Within r2SCAN, interstitial Au in ceria (CeO2) in Fm-3m (remark: the spin is unsure; a lower state may be missing; this charge state isn't settled) is found to have a μ_Au in the PAW sphere at defect charge state q = 0 of 0.03 Bohr magnetons.